1. atomic Cl adsorbed on TiN(111), with a full layer of O in the places of the next N, 1.08 adsorbates per nm²: r2SCAN+rVV10 (remark: an idealized termination; a bond of the surface opens) shortest bond from adsorbate Cl to surface Ti 2.19 Å
2. Si2Cl6 adsorbed on hydroxylated anatase TiO2(001), with 4.7 terminal OH per nm², coverage 0.78 per nm², intact: r2SCAN+rVV10 (remark: the real surface's reconstruction is left out) shortest bond from adsorbate Cl to surface Ti 2.51 Å, shortest bond from adsorbate Si to surface O 1.66 Å, shortest hydrogen bond (O-H···Cl, from the surface's H to the acceptor) 2.45 Å, largest change in Si-Cl bond length on adsorption 0.309 Å, largest change in Si-Si bond length on adsorption 0.034 Å
3. Cl₂ on an otherwise clean Ti(0001) surface, coverage 0.84 per nm², reacted: split into 2 × Cl (on Ti), 1 Cl-Cl bond opened: vdW-DF2 shortest bond from adsorbate Cl to surface Ti 2.53 Å
4. SiBrCl adsorbed on Si/Ti-terminated C54-TiSi2(131) (axes a < b < c): rev-vdW-DF2 (remark: some starts fell apart, so it may be short-lived) shortest bond from adsorbate Cl to surface Ti 2.48 Å, shortest bond from adsorbate Si to surface Si 2.33 Å, shortest bond from adsorbate Si to surface Ti 2.75 Å, shortest bond from adsorbate Br to surface Ti 2.66 Å, Cl-Si bond length within the adsorbate 2.33 Å, Si-Br bond length within the adsorbate 2.50 Å